{"compound": "Ba3Mg2Bi3 intermetallic", "space_group": "P-4m2, No. 115", "system": "under 6 GPa", "method": "DFT-PBE", "remark": "doubtful: the average over energy may be far from the value at the Fermi level itself, and can even change the other way", "mean density of states in a window of roughly ±0.2 eV centred on EF [states/eV per atom]": 0.381}
{"compound": "TaWCo6 intermetallic", "space_group": "P4/mmm, No. 123", "system": "ε_biax = -0.8% in the (001) plane", "method": "DFT (r2SCAN)", "mean density of states in a window of roughly ±0.2 eV centred on EF [states/eV per atom]": 0.845, "strain energy per atom [meV atom⁻¹]": 2.212, "mean biaxial stress (tension positive) [GPa]": -3.802}
{"compound": "Mn3CuAu2Sn2 intermetallic", "space_group": "Amm2, No. 38", "system": "+2% strain applied along the [100] axis", "method": "vdW-DF-C09", "mean density of states in a window of roughly ±0.2 eV centred on EF [states/eV per atom]": 0.748, "DOS spin polarization near EF [%]": -32.59, "maximum local spin moment [μB]": 3.222, "strain energy per atom [meV atom⁻¹]": 2.902, "uniaxial stress σ (positive in tension) [GPa]": 2.138}
{"compound": "indium monoselenide", "space_group": "F-43m, No. 216", "method": "optB88-vdW", "mean density of states in a window of roughly ±0.2 eV centred on EF [states/eV per atom]": 0.593, "mean magnitude of the group velocity on the Fermi surface [10⁵ m/s]": 4.788}
{"compound": "dicobalt carbide", "space_group": "Pnnm, No. 58", "system": "[001], [010] shear strain component = +4.5%", "method": "DFT (LDA)", "mean density of states in a window of roughly ±0.2 eV centred on EF [states/eV per atom]": 0.891, "strain energy per atom [meV atom⁻¹]": 5.767, "shear component of the stress tensor [GPa]": 4.708}
{"compound": "MAX-phase niobium gallium carbide", "system": "lattice parameters set to Nb2AlC values", "method": "DFT (LDA)", "mean density of states in a window of roughly ±0.2 eV centred on EF [states/eV per atom]": 0.440}
{"compound": "niobium tungsten oxide NbWO4", "space_group": "Cmmm, No. 65", "system": "under 4 GPa", "method": "DFT-PBEsol", "mean density of states in a window of roughly ±0.2 eV centred on EF [states/eV per atom]": 0.478}
{"compound": "TaNbCo6", "space_group": "P-6m2", "method": "SCAN", "remark": "doubtful: the k-mesh, or the interpolation on it, may be too coarse", "mean density of states in a window of roughly ±0.2 eV centred on EF [states/eV per atom]": 0.779}